Simulation summary

Compound; Space group; System; Method; Remark; Result
As2S3; -; two-dimensional (2D) nanosheet; GGA-PBE; -; valence band maximum below the vacuum level 5.61 eV
Ga4Al2P5As; Pmm2; uniaxial strain ε = -1% along [010]; r²SCAN; -; hole eff. mass (directional harmonic avg.) 0.259 m_e
Al2PSb; P-4m2; uniaxial strain ε = +2.4% along [100]; PBE+D3; -; "strain energy 4.126 meV/atom; longitudinal stress in uniaxial tension (+) or compression (−) 2.225 GPa"
ZrW2N3; I4/mmm; -; r²SCAN; -; mean atomic volume 10.7 Å³/atom
Zn3S2Se; P3m1; at p = 1.5 GPa; Stillinger-Weber (force field); without LO-TO splitting; highest optical phonon frequency at Γ 469 cm^-1
PtCo5Al2; R-3m; -; EAM (force field); -; "elastic stiffness coefficient c44 46.51 GPa; Poisson's ratio (Hill) 0.369; polycrystalline P-wave velocity 5.293 km s⁻¹; aggregate shear-wave velocity VS 2.414 km s⁻¹; Debye temperature from elastic constants 351.1 K"
Pb2ZrSnO6; Amm2; -; MACE-MPA-0 (machine-learned potential); -; minimum optical phonon frequency ω_min at the Γ point (imaginary modes negative) -65.47 cm^-1
CuCl2; -; two-dimensional (2D) nanosheet, in-plane uniaxial ε = +3%, ⊥ shortest lattice translation; GGA-PBE; -; "unit-cell parameter b 7.906 angstrom; average distance from each atom to its closest neighbor 2.275 angstrom; separation of the outermost nuclei along the surface normal 2.756 angstrom; d_min(Cu–first shell) 2.275 angstrom; maximum first-shell bond length around copper 2.275 angstrom; transverse in-plane strain ε_trans -0.105 %"
PF5; P63/mmc; -; r²SCAN+D3(BJ); -; "mass density 2.811 g/cm3; average distance from each atom to its closest neighbor 1.557 angstrom; mean bond length between the P site and its 5 nearest neighbours 1.561 angstrom"
CsO; Immm; +1% uniaxial strain along [001]; GLLB-SC; -; hole eff. mass (directional harmonic avg.) 1.874 m_e
Mo2Se3Te; P3m1; +2.4% (0001) biaxial strain; PBE+D3(BJ); -; lattice strain Δd/d0 of the (0001) planes -0.978 %
HfTaNbC3; I4mm; -; SevenNet-l3i5 (machine-learned potential); without LO-TO splitting; highest optical phonon frequency at Γ 654 cm^-1
AuNiO2; P-4m2; +3.6% uniaxial strain along [110]; WC; -; density of states N(E) averaged over approximately EF ± 0.2 eV 0.685 states/eV per atom
Pt2VPdGe2Si2; Pm; -; GGA-PBE; -; "density of states N(E) averaged over approximately EF ± 0.2 eV 0.504 states/eV per atom; spin polarization P close to the Fermi level -7.71 %; largest local spin magnetic moment μ_spin 0.892 μB"
BaBe2V2O8; P-3m1; -; PBE+U; -; largest local spin magnetic moment μ_spin 0.000 μB
InGa5P6; P3m1; -; GGA-PBEsol; -; mean atomic volume 20.9 Å³/atom
Y3Sc4N7; C2/m; -; GGA-PBE; doubtful: the gap is so narrow that the bands may be crossed or inverted; calculated minimum direct band gap 0.645 eV
cubic perovskite CaRuO3; -; -; r²SCAN; -; net magnetization 0.00 μB/atom
WMoO6; Imma; +3% biaxial strain in the (001) plane; r²SCAN; -; average in-plane stress (σxx + σyy)/2 (tensile > 0) 12.80 GPa
bulk Janus 3R-MoSSe; -; +2% uniaxial deformation along [11-20], cell otherwise fixed; rev-vdW-DF2; -; "hole eff. mass (directional harmonic avg.) 0.806 m_e; strain energy 4.481 meV/atom; longitudinal stress in uniaxial tension (+) or compression (−) 3.618 GPa"
CdZn3Te4; Cm; -2.25% (001) biaxial strain; GGA-PBEsol; -; calculated minimum direct band gap 0.964 eV
ScGaAl2N4; P4/mmm; -; SCAN; -; electron effective mass 0.28 m_e
V2Te3; R-3; +1% biaxial strain in the (0001) plane; GGA-PBE; -; lattice strain Δd/d0 of the (0001) planes -0.995 %
InGa2Al2N5; Cm; uniaxial strain ε = +2.4% along [001]; GGA-PBEsol; -; "strain energy 3.128 meV/atom; longitudinal stress in uniaxial tension (+) or compression (−) 3.749 GPa"
Sr2TiSnO6; Fm-3m; +2% biaxial strain in the (001) plane; SevenNet-l3i5 (machine-learned potential); -; "strain energy 9.422 meV/atom; average in-plane stress (σxx + σyy)/2 (tensile > 0) 5.582 GPa"
Sn2Pt2SSe7; P3m1; -; DFT-LDA; -; calculated bandgap 0.00 eV
MgZnF4; Cmmm; -; GGA-PBEsol; -; electron effective mass 0.50 m_e
Sn2GeSi5; Cm; +0.8% uniaxial strain along [001]; GGA-PBE; -; "strain energy 0.423 meV/atom; longitudinal stress in uniaxial tension (+) or compression (−) 0.705 GPa"
CuZnAs; F-43m; -2% (001) biaxial strain; PET-MAD-S 1.6 (machine-learned potential); -; mean atomic volume 16.4 Å³/atom
InAlP2; P-4m2; uniaxial strain ε = -3% along [001]; GLLB-SC; -; hole eff. mass (directional harmonic avg.) 0.306 m_e
Sn3Ge5S4Se4; -; two-dimensional (2D) nanosheet, under an in-plane biaxial strain of +1%; PET-MAD-S 1.6 (machine-learned potential); doubtful: it relaxed to a cell whose proportions differ from the given one's by over 8%; "strain energy 1.139 meV/atom; average in-plane stress σ2D (+ tensile, − compressive) 0.803 N/m"
Ge3Si; R3m; -; r²SCAN; doubtful; electron effective mass 0.16 m_e